[DFT (r2SCAN)] Y2NiAuGa4 in Amm2: bare Drude plasma energy = 3.51 eV, minimum Drude plasma frequency over polarization directions = 2.80 eV, lowest-energy plasmon = 14.07 eV, solar energy absorption of an opaque layer = 45 %, visible light transmittance of a 10 nm film = 21 %, hyperbolic window width = 0.00 eV
[DFT (r2SCAN)] Pd5Cu7 in C2/m: bare Drude plasma energy = 5.73 eV, minimum Drude plasma frequency over polarization directions = 5.40 eV, plasmonic quality factor −ε_1/ε_2 at 633 nm = 0.55, solar energy absorption of an opaque layer = 33 %, visible light transmittance of a 10 nm film = 28 %, hyperbolic window width = 0.00 eV
[DFT (r2SCAN)] Ta3Sb in P4/mmm: bare Drude plasma energy = 4.31 eV, minimum Drude plasma frequency over polarization directions = 4.25 eV, lowest-energy plasmon = 20.56 eV, solar energy absorption of an opaque layer = 42 %, visible light transmittance of a 10 nm film = 19 %, hyperbolic window width = 0.00 eV
[DFT (r2SCAN)] Ti2NiPtCu2Al2 in P-4m2: bare Drude plasma energy = 2.71 eV, lowest-energy plasmon = 16.13 eV, solar energy absorption of an opaque layer = 48 %, visible light transmittance of a 10 nm film = 29 %, hyperbolic window width = 0.00 eV, avg. Im ε_inter for λ from 800 to 2500 nm = 32
[DFT (r2SCAN)] V4Mo3Cr2 in C2/m: bare Drude plasma energy = 5.84 eV, minimum Drude plasma frequency over polarization directions = 5.56 eV, lowest-energy plasmon = 11.07 eV, solar energy absorption of an opaque layer = 34 %, visible light transmittance of a 10 nm film = 13 %, hyperbolic window width = 0.00 eV
[DFT (r2SCAN)] Rh5Ir4Pt in P4/mmm: bare Drude plasma energy = 7.97 eV, minimum Drude plasma frequency over polarization directions = 6.66 eV, plasmonic quality factor −ε_1/ε_2 at 633 nm = 0.85, solar energy absorption of an opaque layer = 18 %, visible light transmittance of a 10 nm film = 9 %, hyperbolic window width = 0.00 eV
[DFT (r2SCAN)] La3Cu2Ga4 in C2/m: bare Drude plasma energy = 2.70 eV, minimum Drude plasma frequency over polarization directions = 1.86 eV, lowest-energy plasmon = 12.72 eV, solar energy absorption of an opaque layer = 45 %, visible light transmittance of a 10 nm film = 27 %, hyperbolic window width = 0.00 eV
[DFT (r2SCAN)] Y2MgIr in P4/mmm: bare Drude plasma energy = 4.24 eV, minimum Drude plasma frequency over polarization directions = 3.26 eV, lowest-energy plasmon = 11.94 eV, solar energy absorption of an opaque layer = 42 %, visible light transmittance of a 10 nm film = 32 %, hyperbolic window width = 0.00 eV
[DFT (r2SCAN)] LaMgAuZn2 in Imm2: bare Drude plasma energy = 5.26 eV, minimum Drude plasma frequency over polarization directions = 4.40 eV, lowest-energy plasmon = 11.59 eV, plasmonic quality factor −ε_1/ε_2 at 633 nm = 0.55, solar energy absorption of an opaque layer = 32 %, visible light transmittance of a 10 nm film = 30 %
[DFT (r2SCAN)] Y6HfS8 in Fm-3m: bare Drude plasma energy = 4.20 eV, lowest-energy plasmon = 2.62 eV, photon-energy span of the clear window above the plasmon = 0.00 eV, plasmonic quality factor −ε_1/ε_2 at 633 nm = 1.5, solar energy absorption of an opaque layer = 36 %, visible light transmittance of a 10 nm film = 78 %
[r2SCAN+rVV10] CaAg2Bi2 in Cmcm: bare Drude plasma energy = 4.87 eV, minimum Drude plasma frequency over polarization directions = 3.55 eV, lowest-energy plasmon = 11.23 eV, plasmonic quality factor −ε_1/ε_2 at 633 nm = 0.62, solar energy absorption of an opaque layer = 35 %, visible light transmittance of a 10 nm film = 44 %
[DFT (r2SCAN)] SrAgAu2Al2 in P-3m1: bare Drude plasma energy = 5.33 eV, minimum Drude plasma frequency over polarization directions = 1.54 eV, lowest-energy plasmon = 7.83 eV, plasmonic quality factor −ε_1/ε_2 at 633 nm = 0.32, solar energy absorption of an opaque layer = 32 %, visible light transmittance of a 10 nm film = 31 %